Relaxed structures from a DFT study of the reaction Al(CH3)2Cl* → Al(CH3)Cl* + CH3* on Al-terminated θ-CuAl2(001) precovered with 2.2 Me-amd per nm²

They can include metastable forms and reference structures, such as a clean host or a free molecule. Learned potentials proposed many of the starting structures, and made any amorphous part.

A slab (Al80C16Cu30H36N8), relaxed in rev-vdW-DF2 with the first 60 atoms held:
170
Lattice="13.5152 0 0 0 13.5152 0 0 0 25" pbc="T T F"
Al 2.275 0.068 6
Al 5.474 0.428 6
Al 13.447 2.275 6
Al 3.131 2.635 6
Al 7.681 2.771 6
Al 10.88 3.131 6
Al 5.338 4.978 6
Al 8.537 5.338 6
Al 13.087 5.474 6
Al 2.771 5.834 6
Al 10.744 7.681 6
Al 0.428 8.041 6
Al 4.978 8.177 6
Al 8.177 8.537 6
Al 2.635 10.384 6
Al 5.834 10.744 6
Al 10.384 10.88 6
Al 0.068 11.24 6
Al 8.041 13.087 6
Al 11.24 13.447 6
Cu 0 0 7.218
Cu 9.461 1.352 7.218
Cu 5.406 2.703 7.218
Cu 1.352 4.055 7.218
Cu 10.812 5.406 7.218
Cu 6.758 6.758 7.218
Cu 2.703 8.109 7.218
Cu 12.164 9.461 7.218
Cu 8.109 10.812 7.218
Cu 4.055 12.164 7.218
Al 3.987 0.924 8.435
Al 7.186 1.284 8.435
Al 11.736 1.419 8.435
Al 1.419 1.779 8.435
Al 9.393 3.627 8.435
Al 12.591 3.987 8.435
Al 3.627 4.122 8.435
Al 6.826 4.482 8.435
Al 1.284 6.33 8.435
Al 4.482 6.69 8.435
Al 9.033 6.826 8.435
Al 12.232 7.186 8.435
Al 6.69 9.033 8.435
Al 9.889 9.393 8.435
Al 0.924 9.529 8.435
Al 4.122 9.889 8.435
Al 12.096 11.736 8.435
Al 1.779 12.096 8.435
Al 6.33 12.232 8.435
Al 9.529 12.591 8.435
Cu 0 0 9.653
Cu 9.461 1.352 9.653
Cu 5.406 2.703 9.653
Cu 1.352 4.055 9.653
Cu 10.812 5.406 9.653
Cu 6.758 6.758 9.653
Cu 2.703 8.109 9.653
Cu 12.164 9.461 9.653
Cu 8.109 10.812 9.653
Cu 4.055 12.164 9.653
Al 2.295 0.133 10.766
Al 5.493 0.421 10.767
Al 13.434 2.295 10.791
Al 7.7 2.8 10.793
Al 10.891 3.146 10.818
Al 5.356 4.961 10.83
Al 8.55 5.36 10.812
Al 2.808 5.796 10.756
Al 0.411 8.006 10.796
Al 2.627 10.392 10.781
Al 5.855 10.726 10.837
Al 10.369 10.866 10.839
Al 0.094 11.242 10.811
Al 8.007 13.081 10.757
Al 11.225 13.425 10.779
Al 3.127 2.666 10.854
Al 13.072 5.456 10.852
Al 10.685 7.695 10.859
Al 5.009 8.178 10.865
Al 8.164 8.52 10.891
Cu 0.05 0.031 12.125
Cu 9.438 1.404 12.108
Cu 2.721 8.083 12.103
Cu 12.156 9.491 12.132
Cu 8.117 10.779 12.141
Cu 4.118 12.169 12.112
Cu 5.413 2.72 12.162
Cu 1.301 4.037 12.153
Cu 10.812 5.416 12.151
Cu 6.734 6.755 12.205
Al 11.796 1.55 12.921
Al 3.861 0.93 12.953
Al 7.094 1.003 12.956
Al 7.139 4.352 12.993
Al 1.29 6.345 13.039
Al 4.346 6.334 13.001
Al 12.321 7.208 13.046
Al 4.163 9.863 12.97
Al 12.009 11.818 13.007
Al 9.504 12.644 13.034
Al 0.962 9.585 13.06
Al 1.819 12.088 13.06
Al 9.899 9.375 13.193
Al 1.309 1.832 13.299
Al 12.596 4.111 13.338
Al 9.002 6.741 13.259
Al 6.719 9.048 13.29
Al 9.719 3.547 13.386
Al 3.445 3.82 13.425
Al 6.331 11.96 13.39
H 13.339 0.549 15.249
N 9.157 6.976 15.222
H 6.325 7.143 15.222
N 6.505 9.227 15.245
N 9.905 9.201 15.157
N 1.394 1.931 15.257
H 8.681 1.851 15.254
N 10.27 3.21 15.256
N 3.284 3.311 15.32
N 12.365 4.245 15.289
H 10.187 11.268 15.3
N 6.244 11.558 15.312
H 5.141 4.27 15.426
H 0.801 4.987 15.438
H 5.817 0.084 15.46
H 8.211 5.129 15.463
C 9.637 8.074 15.828
C 2.37 2.545 15.938
C 11.318 3.709 15.931
C 6.186 7.972 15.931
C 6.299 10.367 15.924
C 10.26 10.382 15.945
C 0.482 1.042 15.98
C 9.3 2.391 15.987
C 4.409 3.818 16.113
C 13.443 4.827 16.087
C 8.744 5.867 16.081
C 5.945 12.736 16.131
H 5.136 7.947 16.274
H 11.3 10.346 16.321
H 1.014 0.249 16.533
H 9.6 5.355 16.541
H 13.161 5.813 16.502
H 9.789 1.633 16.622
H 8.617 2.995 16.614
H 13.35 1.592 16.686
H 4.927 3.016 16.668
H 5.014 12.616 16.712
H 4.102 4.606 16.825
H 6.838 7.782 16.798
H 9.574 10.533 16.797
H 6.769 12.988 16.825
H 0.245 4.172 16.914
H 8.061 6.188 16.885
C 9.887 8.043 17.32
C 2.493 2.325 17.427
C 11.329 3.659 17.445
C 6.042 10.306 17.413
H 3.197 1.497 17.628
H 10.749 8.667 17.582
H 4.956 10.309 17.612
H 10.078 7.025 17.674
H 11.982 2.852 17.816
H 1.535 2.058 17.883
H 2.882 3.215 17.934
H 10.329 3.492 17.854
H 11.717 4.6 17.859
H 9.019 8.433 17.879
H 6.457 9.401 17.867
H 6.47 11.175 17.924
